Computed values

Formula, System, Method, Remark, Result
bare a-HfO2, "reaction Hf(NMe2)4 → Hf(NMe2)3* + NMe2* (Hf(NMe2)4 = tetrakis(dimethylamido)hafnium), 1.19 nm² cell", rev-vdW-DF2//r2SCAN+rVV10, not checked against measurements; one patch of a glass that a learned potential made; other bonds change too, "reaction energy before product desorption, relative to the separated reactants, with the surface annealed -3.88 eV"
dimer-reconstructed Si(100)-(2×1) surface with each dimer atom capped by one F, "etch step (*Ge)2(*SiF)SiF + F2(g) → (*Ge)2SiF2 + *SiF2 (F2 breaking the Si-Si dimer bond; Ge in place of two of the site's Si neighbours), 1.18 nm² cell", HSE06-D3(BJ)//r2SCAN+rVV10, not checked against measurements, energy change from the separated reactants to the product -8.26 eV
reaction Mo(CH3C(CH2)(CH3)N)((CH3)3CN)Cl2* → Mo((CH3)3CN)Cl2* + CH3C(CH2)(CH3)N* on Mo(110), -, rev-vdW-DF2, this method puts whole depositions too far uphill; a bond is so stretched that an adsorbate may be little more than its pieces, ΔE_rxn (species adsorbed separately) 0.01 eV
reaction Ti(CH3CH(CH3)O)2* → Ti(CH3CH(CH3)O)(CH3C(CH3)O)* + H* on Al-terminated Al3Ti(110), -, RPBE//rev-vdW-DF2, this method puts whole depositions too far uphill; the program warned about an electronic state, ΔE_rxn (species adsorbed separately) 0.90 eV
the reaction SiH3SiH2* → SiH3* + SiH2* on Si-terminated tetragonal MoSi2(112), -, r2SCAN+rVV10//rev-vdW-DF2, not checked against measurements, ΔE_rxn (species adsorbed separately) -0.58 eV
reaction NH* + O* → OH* + N* on Si-terminated C49-TiSi2(021) (axes a < c < b), -, RPBE//rev-vdW-DF2, not checked against measurements, ΔE_rxn (species adsorbed separately) 0.29 eV
the reaction H2* + I* → HI* + H* on Si-terminated TiSi(210) (axes b < c < a), -, optB88-vdW//rev-vdW-DF2, not checked against measurements, ΔE_rxn (species adsorbed separately) 1.08 eV
CCHCHCO* fragmentation step giving CHCHC* + CO* on an Ni(111) slab, -, r2SCAN+rVV10//rev-vdW-DF2, not checked against measurements, ΔE_rxn (species adsorbed separately) -0.59 eV
*AlClI3 → *AlI3 + *Cl on the Al/Rh-terminated RhAl(110) facet, -, rev-vdW-DF2, this method puts whole depositions too far uphill, ΔE_rxn (species adsorbed separately) -0.40 eV
the reaction Co(CH3CH(CH3)NCHCHNC(CH3)CH3)(iPr-dad)* → Co(iPr-dad)* + CH3CH(CH3)NCHCHNC(CH3)CH3* on Al/Co-terminated CoAl(110), "iPr-dad: 1,4-diisopropyl-1,4-diazabutadiene", optB88-vdW//rev-vdW-DF2, this method puts whole depositions too far uphill; the program warned about an electronic state, ΔE_rxn (species adsorbed separately) -0.24 eV
TiBr4* + AlI2* ⟶ AlBrI2* + TiBr3* step at the Al-terminated γ-TiAl (110) slab, -, RPBE//rev-vdW-DF2, this method puts whole depositions too far uphill; may include the slab's own magnetism, ΔE_rxn (species adsorbed separately) 0.16 eV
"AlN(0001) fully covered by NH2 and NH3 in a 3:1 ratio, one per top Al site", "reaction N-H* + Hf(MeCp)2Me(OMe) → N-Hf(MeCp)2(OMe)* + CH4 (Hf(MeCp)2Me(OMe) = methoxo(methyl)bis(methylcyclopentadienyl)hafnium), 1.00 nm² cell", rev-vdW-DF2//r2SCAN+rVV10, not checked against measurements; the polar slab has an unscreened field, "adsorbed-product state energy with respect to the isolated reactants 0.00 eV; ΔE, separated reactants → separated products 0.24 eV; ΔE, separated reactants → separated products, annealed surface 0.12 eV; E_des of the gaseous product 0.24 eV"